Calculated properties

We ran DFT (PBEsol) on PdTa (space group P4/nmm, no. 129) and found that its atomic volume is 16.1 Å³ per atom.
When Zr3Pt3AlGa2 (space group Amm2) is calculated with DFT (PBEsol), the crystallographic density Dx is 10.94 g cm⁻³, the average nearest-neighbor distance is 2.660 Å, the a-axis lattice constant is 3.573 Å, the lattice parameter b is 12.34 Å, the c-axis lattice parameter is 7.060 Å and the Ga–neighbour distance averaged over the 4 closest atoms is 2.631 Å.
When ZnRhZrMg (space group F-43m, no. 216) is calculated with hybrid DFT (HSE06), the N(E) within ~0.4 eV of EF is 0.515 states/eV per atom.
We ran DFT (r2SCAN) on In substituting for Ru in CaNi2RuO6 (space group R3) (1 in 4) and found that its a-axis lattice constant is 5.170 Å, its c-axis lattice parameter is 13.90 Å, its mean dopant-site bond length (CN = 6) is 2.154 Å and its volume change per atom is -0.218 %.
We ran DFT (r2SCAN) on a thin film exposing the (100) face of Zn2Ca2Sr (thickness ≈ 9 Å, indices referred to the ordered cell, Mg substituted for the outermost Ca) and found that its vacuum work function is 2.99 eV.
We ran DFT (r2SCAN) on the (010) surface of Ca2Ir2InSn3 (space group Cm) (10.8 Å film) and found that its vacuum work function is 4.05 eV.
When a Be substitutional on Pt (Be_Pt) in L12 SnPt3 (with 4.17% beryllium) is calculated with DFT (PBEsol), the a-axis lattice constant is 4.001 Å, the mean dopant-site bond length (CN = 12) is 2.853 Å and the volume change per atom is -0.383 %.
When the (10-10) facet of BiSn3Te4 (space group R-3m, no. 166) (thickness t = 4.0 Å) is calculated with hybrid DFT (HSE06) (remark: doubtful: the cells may differ in a second way, such as a distortion that only some of them made, so their differences needn't come from the stated change), the N(E) within ~0.2 eV of EF is 0.260 states/eV per atom.
When the (11-20) facet of NiCoRu2 (space group P-6m2, no. 187) (thickness t = 3.9 Å) is calculated with DFT (r2SCAN) (remark: doubtful: it includes the strain energy of another functional's geometry), the surface energy per unit area is 2.72 J/m2.
We ran PBE0@PBE on a N substitutional on O (N_O) (4-fold site) in WIn6O12 (space group R-3, no. 148) (with 8.33% nitrogen) and found that its theoretical maximum bandgap in the neighbourhood of the Fermi energy is 2.831 eV, its theoretical ε(lowest unoccupied) − ε(highest occupied) is 2.831 eV and its total spin moment per cell is 1 μB.
When the (11-20) surface of ZrTiPt2Si2 (space group R3m) (4.2 Å film) is calculated with DFT (r2SCAN), the surface energy per unit area is 2.06 J/m2.
We ran DFT (r2SCAN) on the (10-10) facet of Fe3La2 (space group P-3m1, no. 164) (thickness t = 7.0 Å) (remark: doubtful: it includes the strain energy of another functional's geometry) and found that its surface energy per unit area is 1.37 J/m2.
We ran hybrid DFT (HSE06) on MgBa2P2 (space group Ibam, no. 72) and found that its theoretical maximum bandgap in the neighbourhood of the Fermi energy is 1.293 eV and its theoretical ε(lowest unoccupied) − ε(highest occupied) is 1.293 eV.
We ran DFT (PBEsol) on TiS (titanium monosulphide) (space group P-6m2, no. 187) and found that its N(E) within ~0.4 eV of EF is 0.313 states/eV per atom.
We ran mBEEF on a thin film exposing the (001) face of Ga6Ir4Y (thickness ≈ 9 Å, indices referred to the ordered cell, Al substituted for the outermost Ga) and found that its vacuum work function is 4.66 eV.
We ran hybrid DFT (HSE06) on δ-Al3Pd2 and found that its theoretical band gap is 0.00 eV.
When the (100) surface of In5GaP6 (space group C2) (12.3 Å film) is calculated with DFT (r2SCAN), the EA is 3.87 eV.
When Nb3TiCN3 (space group R3m, no. 160) is calculated with PET-MAD-S 1.6 (machine-learned potential), the elastic stiffness c44 is 160.4 GPa, the Poisson's ratio from the Hill-averaged bulk and shear moduli is 0.297, the polycrystalline longitudinal sound velocity is 7.443 km s⁻¹, the transverse elastic wave velocity in the polycrystal is 3.996 km s⁻¹ and the θD from the mean sound velocity is 603.2 K.
We ran Stillinger-Weber (force field) on Zn3Hg2SeTe4 (space group R3m, no. 160) (remark: without LO-TO splitting) and found that its ω_max(Γ) is 290 cm^-1.
When the (010) surface of MoSi3C4 (space group Cm) (7.7 Å film) is calculated with DFT (PBEsol), the surface energy per unit area is 2.24 J/m2.
We ran hybrid DFT (HSE06) on a neutral Sn vacancy defect (Vac_Sn) in SnGe11 (space group R3, no. 146) (48-atom simulation cell) and found that its N(E) within ~0.4 eV of EF is 0.136 states/eV per atom.
When the (11-20) facet of Pd3Mo (space group R-3m, no. 166) (thickness t = 11.0 Å) is calculated with DFT (r2SCAN), the average nearest-neighbor distance is 2.627 Å, the vertical distance between the film's topmost and bottommost nuclei is 9.600 Å and the min. internuclear distance is 2.418 Å.
When TbNi2Si2 (space group I4/mmm) is calculated with hybrid DFT (HSE06), the N(E) within ~0.2 eV of EF is 0.974 states/eV per atom, the spin polarisation near the Fermi level is -61.60 % and the largest local magnetic moment (spin contribution) is 6.236 μB.
When CaAsP2 (space group P-1, no. 2) is calculated with DFT (PBEsol), the B0 is 54 GPa.
We ran PBEsol+D3(BJ) on Ga substituting for Ge in α-cristobalite GeO2 (space group P41212) (1 in 8) (remark: doubtful: it includes the strain energy of another functional's geometry) and found that its substitution energy E_sub is 1.99 eV.
When Ti3WO8 (space group C2, no. 5) is calculated with PBEsol+DMFT, the highest long-lived on-site d-electron moment in the paramagnetic (PM) phase is 0.125 μB and the maximum instantaneous local moment of a d shell is 1.263 μB.
When Sr2AuZn3 (space group Fmmm) is calculated with BEEF-vdW, the N(E) within ~0.4 eV of EF is 0.625 states/eV per atom.
We ran hybrid DFT (HSE06) on a neutral Al vacancy defect (Vac_Al) (site 5 of 5) in Al5CuTi4 (space group P3m1, no. 156) (40-atom host supercell, chemical potentials taken from the elemental phases) (remark: doubtful: it includes the strain energy of another functional's geometry) and found that its E_form is 2.84 eV.
We ran DFT (r2SCAN) on a Sc substitutional on Zr (Sc_Zr) (site 1 of 2) in MoZr2Ti2C5 (space group R3m, no. 160) (site fraction 1/8) and found that its N(E) within ~0.4 eV of EF is 0.226 states/eV per atom.
When the (1 0 0) facet of Ni2SrSi (space group Pmmn, no. 59) (thickness t = 4.0 Å) is calculated with r²SCAN+rVV10, the surface energy per unit area is 1.51 J/m2.
We ran DFT (r2SCAN) on Nb2CrMn (space group Fm-3m) and found that its a-axis lattice constant is 6.131 Å, its crystallographic density Dx is 8.437 g cm⁻³, its average nearest-neighbor distance is 2.655 Å and its min. internuclear distance is 2.655 Å.
When the (010) surface of HfZr2N (space group Immm) (8.8 Å film) is calculated with DFT-LDA, the vacuum work function is 3.06 eV.